At the HSE06 level, AlNdSi2 [P-3m1, #164] shows a net magnetic moment of 0.8 μB/atom.

According to r2SCAN, the (11-20) facet of BiInTe2 [R3m, #160] (film thickness 8.8 Å) has a surface energy of 0.2 J/m2.